Simulation summary

At the transition-state theory on optB88-vdW//r2SCAN+rVV10 level, the reaction MoCl5 → MoCl4* + Cl* at a full inhibitor layer of iodoethane (bound by EtI → C2H4* + I* + ½ H2; 2.7 per nm²), less one molecule per cell, on bare (110) face of tungsten (lateral cell area 1.48 nm², under 10 Pa of gas) (remark: not checked against measurements; an unconfirmed saddle; the inhibitors move aside, over an unknown barrier; the reference layer relaxed to a lower form; with estimated vibrations) shows an Arrhenius activation energy at 400 °C, relative to the adsorbed state of 0.33 eV, a log10 of the first-order rate constant for reaction of the adsorbed species, in s⁻¹, at 400 °C of 10.8 and a log10 of the forward rate per site in s⁻¹ at 400 °C, ignoring the reverse reaction of 4.1. At the transition-state theory on ωB97M-V//r2SCAN+rVV10 level, the reaction O-H* + HfI4 → O-HfI3* + HI at a full inhibitor layer of bis(dimethylamino)dimethylsilane (bound by SiMe2(NMe2)2 + H* → SiC4H12N* + C2H7N; 2.1 per nm²), less one molecule per cell, on amorphous SiO2 with 4.1 OH/nm² (lateral cell area 1.45 nm², under 10 Pa of gas) (remark: not checked against measurements; an unconfirmed saddle; one patch of a glass that a learned potential made; the reference layer relaxed to a lower form; the slab has a lower form; with estimated vibrations) shows an Arrhenius activation energy at 250 °C, relative to the adsorbed state of 0.73 eV, a log10 of the first-order rate constant for reaction of the adsorbed species, in s⁻¹, at 250 °C of 6.1, a log10 of the rate constant of the reverse reaction in s⁻¹ at 250 °C of 9.7 and a log10 of the reactive uptake coefficient at 250 °C of -0.4.